Simulation summary

P-type carriers in ZnS (P3m1) was studied in r2SCAN + spin-orbit coupling, where its absolute Seebeck coefficient S(T = 300 K) at doping level N = 1e+18 cm⁻³ equals 559 μV/K, its absolute Seebeck coefficient S(T = 300 K) at doping level N = 1e+19 cm⁻³ equals 364 μV/K, its absolute Seebeck coefficient S(T = 300 K) at doping level N = 1e+20 cm⁻³ equals 187 μV/K and its absolute Seebeck coefficient S(T = 300 K) at doping level N = 1e+21 cm⁻³ equals 62 μV/K. Electron carriers in 27R-SiC was studied in HSE06 + spin-orbit coupling, where its absolute Seebeck coefficient S(T = 300 K) at doping level N = 1e+18 cm⁻³ equals -485 μV/K, its absolute Seebeck coefficient S(T = 300 K) at doping level N = 1e+19 cm⁻³ equals -290 μV/K, its absolute Seebeck coefficient S(T = 300 K) at doping level N = 1e+20 cm⁻³ equals -112 μV/K and its absolute Seebeck coefficient S(T = 300 K) at doping level N = 1e+21 cm⁻³ equals -30 μV/K. P-type carriers in HfGeTe (P4/nmm) was studied in r2SCAN + spin-orbit coupling (remark: The undoped crystal's own electrons and holes change the coefficient by 10 μV/K or more up to 10²¹ per cm³ at 300 K, up to 10²¹ at 600 K and up to 10²¹ at 900 K, and the second set's often at heavier doping and lower temperature too. Those values, of which some even have their sign reversed, hang on the overlap, and on giving electrons and holes the same relaxation time. r2SCAN can close a real gap. HSE06 gives these bands no gap), where its absolute Seebeck coefficient S(T = 300 K) at doping level N = 1e+18 cm⁻³ equals -3 μV/K, its absolute Seebeck coefficient S(T = 300 K) at doping level N = 1e+19 cm⁻³ equals -3 μV/K and its absolute Seebeck coefficient S(T = 300 K) at doping level N = 1e+21 cm⁻³ equals -7 μV/K. Within HSE06 + spin-orbit coupling, p-type carriers in SnS2 (R-3m) is found to have an absolute Seebeck coefficient S(T = 300 K) at doping level N = 1e+18 cm⁻³ of 715 μV/K, an absolute Seebeck coefficient S(T = 300 K) at doping level N = 1e+19 cm⁻³ of 517 μV/K, an absolute Seebeck coefficient S(T = 300 K) at doping level N = 1e+20 cm⁻³ of 319 μV/K and an absolute Seebeck coefficient S(T = 300 K) at doping level N = 1e+21 cm⁻³ of 132 μV/K.